1. wurtzite GaN, Ru dopant on a Ga site (Ru$_\text{Ga}$), charge +2, spin 1/2, about Cs symmetry, nucleus: N with 1 Ru at 1.88 Å and 3 Ga at 2.02 to 2.07 Å, 1.88 Å from the atom with the most spin: r²SCAN on HSE06 geometries (remark: in a test radical the isotropic part was over 25% off the all-electron value) ¹⁴N isotropic hyperfine coupling constant 3.44 MHz, ¹⁴N anisotropic hyperfine constant b (A∥ = a + 2b) 3.99 MHz
2. h-BN (space group P63/mmc), Mg on B's site next to N on B's site, at the measured lattice, charge 0, spin 1/2, about C1 symmetry, nucleus: N with 1 N at 1.41 Å and 2 B at 1.46 to 1.54 Å, 1.41 Å from the atom with the most spin: HSE06 ¹⁴N isotropic hyperfine coupling constant -0.37 MHz, ¹⁴N anisotropic hyperfine constant b (A∥ = a + 2b) 4.14 MHz, e²Qq/h (¹⁴N) 5.59 MHz, η$_{EFG}$ 0.26, Voronoi spin population of the atom 0.063 electrons, net p-electron spin within the atom's projector augmented-wave sphere 0.033 electrons
3. w-AlN, Ni dopant on an Al site (Ni$_\text{Al}$), charge +1, spin 1, about C3v symmetry, nucleus: N with 4 Al at 1.88 to 1.90 Å, 4.78 Å from the atom with the most spin, mean of 6 alike: DD-PBE0 on HSE06 geometries (remark: may be spin-contaminated) ¹⁴N isotropic hyperfine coupling constant 0.68 MHz, ¹⁴N anisotropic hyperfine constant b (A∥ = a + 2b) 0.36 MHz, e²Qq/h (¹⁴N) 0.07 MHz, Voronoi spin population of the atom 0.011 electrons
4. β-Si$_{3}$N$_{4}$ (space group No. 176), Os dopant on a Si site (Os$_\text{Si}$), charge +2, spin 1, about Cs symmetry, nucleus: N with 2 Si at 1.76 to 1.79 Å and 1 Os at 1.86 Å, 1.86 Å from the atom with the most spin, mean of 2 alike: PBEsol on HSE06 geometries (remark: the ground state is unsure) ¹⁴N isotropic hyperfine coupling constant 0.83 MHz, ¹⁴N anisotropic hyperfine constant b (A∥ = a + 2b) 4.16 MHz, Voronoi spin population of the atom 0.210 electrons
5. m-HfO$_{2}$, Ta–N defect pair (Ta$_\text{Hf}$–N$_\text{O}$), charge +1, spin 1/2, on the O site with 3 Hf at a mean 2.08 Å, about C1 symmetry, nucleus: N with 1 Ta at 2.02 Å and 2 Hf at 2.16 to 2.22 Å, part of the defect and with the most spin: HSE06 (remark: this charge is never the stable one) ¹⁴N isotropic hyperfine coupling constant 19.0 MHz, ¹⁴N anisotropic hyperfine constant b (A∥ = a + 2b) 36.3 MHz, e²Qq/h (¹⁴N) 6.21 MHz, η$_{EFG}$ 0.15, Voronoi spin population of the atom 0.835 electrons, integrated s spin density inside the atomic PAW sphere 0.017 electrons